{"formula": "palladium diselenide (001) (Pbca) with a vanadium aluminum carbide (0001) (P6_3/mmc) overlayer", "xc": "r2SCAN+rVV10", "remark": "this method failed a lab check: work of separation", "ideal work of separation [J/m²]": 3.34}
{"formula": "Fm-3m BaF2(110) on P42/mnm TiO2(110)", "xc": "r2SCAN+rVV10", "ideal work of separation [J/m²]": 0.550, "shortest interatomic distance across the interface [Å]": 1.87, "interface dipole [eV]": -1.58}
{"formula": "gallium antimonide (110) (F-43m) with an yttrium chromite (100) (Pnma) overlayer", "xc": "r2SCAN+rVV10", "ideal work of separation [J/m²]": 0.799, "shortest interatomic distance across the interface [Å]": 1.84, "interface dipole [eV]": -0.313}
{"formula": "I41/a CaMoO4(001) on I-42m Ag2ZnSnS4(001)", "xc": "r2SCAN+rVV10", "ideal work of separation [J/m²]": 0.510, "shortest interatomic distance across the interface [Å]": 2.51, "interface dipole [eV]": -0.149}
{"formula": "P63/mmc MnTe(0001) on I4/mmm Tb2O2Te(102), fit 2", "xc": "r2SCAN+rVV10", "ideal work of separation [J/m²]": 0.392, "shortest interatomic distance across the interface [Å]": 3.27, "interface dipole [eV]": 0.763}
{"formula": "P63/mmc NbSe2(0001) on C2/m In2Ge2O7(110)", "xc": "r2SCAN+rVV10", "remark": "this method failed a lab check: work of separation", "ideal work of separation [J/m²]": 0.348}
{"formula": "Fm-3m BaS(100) on Fm-3m SrO(100)", "xc": "r2SCAN+rVV10", "ideal work of separation [J/m²]": 0.442, "shortest interatomic distance across the interface [Å]": 2.92, "interface dipole [eV]": 0.328}
{"formula": "lanthanum gallate (001) (Pnma) with a zinc sulfide (110) (F-43m) overlayer", "xc": "r2SCAN+rVV10", "ideal work of separation [J/m²]": 1.25, "shortest interatomic distance across the interface [Å]": 2.01, "interface dipole [eV]": 1.16}
{"formula": "boron nitride (0001) (P6_3/mmc) with a Nb3B2(100) (P4/mbm) overlayer", "xc": "r2SCAN+rVV10", "remark": "this method failed a lab check: work of separation", "ideal work of separation [J/m²]": 0.624}
{"formula": "R-3m NaYS2(0001) on Pnma YCuS2(001)", "xc": "r2SCAN+rVV10", "ideal work of separation [J/m²]": 0.548, "shortest interatomic distance across the interface [Å]": 2.23, "interface dipole [eV]": -1.77}
{"formula": "rhodium(111) (Fm-3m) with a platinum(111) (Fm-3m) overlayer, lattice match 2", "xc": "r2SCAN+rVV10", "ideal work of separation [J/m²]": 4.08, "shortest interatomic distance across the interface [Å]": 2.56, "contact potential Vc [eV]": 0.542}
{"formula": "tantalum nitride (100) (Fm-3m) with a LaGa2(0001) (P6/mmm) overlayer, lattice match 2", "xc": "r2SCAN+rVV10", "ideal work of separation [J/m²]": 1.97, "shortest interatomic distance across the interface [Å]": 2.53, "contact potential Vc [eV]": 0.310}
{"formula": "copper indium diselenide (101) (I-42d) with an indium niobate (010) (P2/c) overlayer", "xc": "r2SCAN+rVV10", "ideal work of separation [J/m²]": 0.655, "shortest interatomic distance across the interface [Å]": 2.12, "interface dipole [eV]": -0.412}
{"formula": "thallium indium ditelluride (100) (I4/mcm) with a zirconium silicon sulfide (001) (P4/nmm) overlayer, lattice match 2", "xc": "r2SCAN+rVV10", "remark": "this method failed a lab check: work of separation", "ideal work of separation [J/m²]": 0.266}
{"formula": "I4/mcm TlSe(100) on F-43m GaAs(111)B", "xc": "r2SCAN+rVV10", "ideal work of separation [J/m²]": 0.839, "shortest interatomic distance across the interface [Å]": 2.34, "interface dipole [eV]": 0.384}
{"formula": "Ca2AsI(10-14) (R-3m) with a ruthenium aluminide (110) (Pm-3m) overlayer", "xc": "r2SCAN+rVV10", "remark": "this method failed a lab check: work of separation", "ideal work of separation [J/m²]": 1.69}
{"formula": "Ba2TiSi2O8(100) (P4bm) with a gallium oxide (0001) (R-3c) overlayer", "xc": "r2SCAN+rVV10", "ideal work of separation [J/m²]": 1.19, "shortest interatomic distance across the interface [Å]": 1.83, "interface dipole [eV]": 0.771}
{"formula": "aluminum niobate (110) (C2/m) with a niobium nitride (100) (Fm-3m) overlayer", "xc": "r2SCAN+rVV10", "remark": "this method failed a lab check: work of separation", "ideal work of separation [J/m²]": 1.40}
{"formula": "titanium nitride (100) (Fm-3m) with a PrMg2(110) (Fd-3m) overlayer, lattice match 2", "xc": "r2SCAN+rVV10", "ideal work of separation [J/m²]": 1.60, "shortest interatomic distance across the interface [Å]": 2.21, "contact potential Vc [eV]": 0.398}
{"formula": "V3B2(110) (P4/mbm) with a dysprosium(0001) (P6_3/mmc) overlayer, lattice match 3", "xc": "r2SCAN+rVV10", "ideal work of separation [J/m²]": 4.23, "shortest interatomic distance across the interface [Å]": 2.54, "contact potential Vc [eV]": -1.92}
{"formula": "lanthanum oxytelluride (101) (I4/mmm) with a tungsten disilicide (101) (I4/mmm) overlayer", "xc": "r2SCAN+rVV10", "remark": "this method failed a lab check: work of separation", "ideal work of separation [J/m²]": 0.654}
{"formula": "barium titanate (11-20) (R3m) with a magnesium aluminate (110) (Fd-3m) overlayer", "xc": "r2SCAN+rVV10", "ideal work of separation [J/m²]": 2.71, "shortest interatomic distance across the interface [Å]": 1.84, "interface dipole [eV]": 0.502}
{"formula": "potassium fluoride (100) (Fm-3m) with a gallium nitride (110) (F-43m) overlayer", "xc": "r2SCAN+rVV10", "ideal work of separation [J/m²]": 0.548, "shortest interatomic distance across the interface [Å]": 1.90, "interface dipole [eV]": 2.64}
{"formula": "tantalum nitride (100) (Fm-3m) with a TiRu(100) (Pm-3m) overlayer", "xc": "r2SCAN+rVV10", "ideal work of separation [J/m²]": 5.05, "shortest interatomic distance across the interface [Å]": 1.98, "contact potential Vc [eV]": 0.862}
{"formula": "yttrium oxide (110) (Ia-3) with a MgAu(110) (Pm-3m) overlayer", "xc": "r2SCAN+rVV10", "remark": "this method failed a lab check: work of separation", "ideal work of separation [J/m²]": 1.16}
{"formula": "gold(111)–TaN-terminated ditantalum nitride (−12−11) interface", "xc": "r2SCAN+rVV10", "ideal work of separation [J/m²]": 3.07, "contact angle (CA) [deg]": 0, "vertical distance across the interface [Å]": 2.23}
{"formula": "NdGa2(10-11) (P6/mmm) with a LaGa2(10-11) (P6/mmm) overlayer", "xc": "r2SCAN+rVV10", "ideal work of separation [J/m²]": 2.42, "shortest interatomic distance across the interface [Å]": 2.45, "contact potential Vc [eV]": -0.249}
{"formula": "R-3c Ti2O3(01-12) on Cmcm Gd3NbO7(010)", "xc": "r2SCAN+rVV10", "remark": "this method failed a lab check: work of separation", "ideal work of separation [J/m²]": 1.25}
{"formula": "silver phosphate (110) (P-43n) with a lead(110) (Fm-3m) overlayer", "xc": "r2SCAN+rVV10", "remark": "this method failed a lab check: work of separation", "ideal work of separation [J/m²]": 1.16}
{"formula": "zinc oxide (10-10) (P6_3mc) with a lithium hydroxide (001) (P4/nmm) overlayer", "xc": "r2SCAN+rVV10", "ideal work of separation [J/m²]": 0.698, "shortest interatomic distance across the interface [Å]": 1.52, "interface dipole [eV]": -2.33}
{"formula": "Pm-3m KMgH3(100) on P63/mmc MoSe2(0001)", "xc": "r2SCAN+rVV10", "ideal work of separation [J/m²]": 0.225, "shortest interatomic distance across the interface [Å]": 3.18, "interface dipole [eV]": -0.755}
{"formula": "rubidium iodide (110) (Fm-3m) with a ruthenium diphosphide (010) (Pnnm) overlayer", "xc": "r2SCAN+rVV10", "ideal work of separation [J/m²]": 0.506, "shortest interatomic distance across the interface [Å]": 3.05, "interface dipole [eV]": 1.33}